Calculated properties

r²SCAN+rVV10 run on CsCeCuS3 [No. 63] finished: mean vibrational wavenumber of the Cs sublattice = 62 cm^-1, mean vibrational wavenumber of the Ce sublattice = 133 cm^-1, mean vibrational wavenumber of the Cu sublattice = 124 cm^-1, mean vibrational wavenumber of the S sublattice = 227 cm^-1
r²SCAN+rVV10 run on BiTeCl [P63mc] finished: mean vibrational wavenumber of the Bi sublattice = 77 cm^-1, mean vibrational wavenumber of the Te sublattice = 103 cm^-1, mean vibrational wavenumber of the Cl sublattice = 126 cm^-1
r²SCAN+rVV10 run on RbHoSe2 [No. 166] finished: mean vibrational wavenumber of the Rb sublattice = 83 cm^-1, mean vibrational wavenumber of the Ho sublattice = 102 cm^-1, mean vibrational wavenumber of the Se sublattice = 135 cm^-1
r²SCAN+U run on CaNi2TeO6 [No. 146] finished: mean vibrational wavenumber of the Ca sublattice = 242 cm^-1, mean vibrational wavenumber of the Ni sublattice = 215 cm^-1, mean vibrational wavenumber of the Te sublattice = 257 cm^-1, mean vibrational wavenumber of the O sublattice = 457 cm^-1